Calculated properties

BeCO3 (Cc) | HSE06 | formation enthalpy -1.89 eV per atom [measured: BeCO3 (phase not stated): formation enthalpy = -1024 kJ/mol]
triclinic Cs<sub>18</sub>Cu<sub>5</sub>O<sub>6</sub>Te<sub>6</sub> (P-1) | r2SCAN | formation enthalpy -1.15 eV per atom
monoclinic BaCu<sub>2</sub>ZrSe<sub>4</sub> (C2/m) | r²SCAN+rVV10 | formation enthalpy -1.29 eV per atom
hexagonal Sm<sub>2</sub>Zn<sub>6</sub>Ge<sub>3</sub> (P-62m) | PBE | formation enthalpy -0.41 eV per atom
orthorhombic ScZr<sub>2</sub>Si<sub>3</sub> (Cmcm) | PBE | formation enthalpy -0.90 eV per atom
Fr2KYCl6 (Fm-3m) | r²SCAN+rVV10 | formation enthalpy -2.53 eV per atom
Mn2SnSb (P-6m2) | r2SCAN | formation enthalpy -0.14 eV per atom
trirutile-type LiCoFeF<sub>6</sub> (P4<sub>2</sub>nm) | r²SCAN+U | formation enthalpy -2.68 eV per atom
tetragonal ZrWTe (P4/nmm) | r²SCAN+rVV10 | formation enthalpy -0.36 eV per atom
trigonal FeTiI<sub>4</sub> (P-3m1) | r²SCAN+U | formation enthalpy -0.72 eV per atom
monoclinic K<sub>2</sub>(NH<sub>3</sub>)H<sub>2</sub> (Cm) | PBE | formation enthalpy -0.25 eV per atom
tetragonal BaAgTeF (P4/nmm) | HSE06 | formation enthalpy -2.15 eV per atom